Computed values

[transition-state theory on optB88-vdW//r2SCAN+rVV10] a-HfO2 with an OH site density of 6.7 sites/nm², reaction FC6H4NH2* → FC6H4NH2 at a full inhibitor layer of FC6H4NH2 (bound by FC6H4NH2 + OH* → C6H5NF* + H2O; 3.3 per nm²), surface cell area 1.19 nm² (remark: r2SCAN+rVV10 missed its lab check on layers' densities and losses; one patch of a glass that a learned potential made; the saddle may be that of another motion): log10 of the net rate per site in s⁻¹ at 150 °C, ignoring competing reactions = 2.8, log10 of the net rate per site in s⁻¹ at 250 °C, ignoring competing reactions = 5.7, log10 of the net rate per site in s⁻¹ at 350 °C, ignoring competing reactions = 7.6, log10 of the net rate per site in s⁻¹ at 450 °C, ignoring competing reactions = 9.0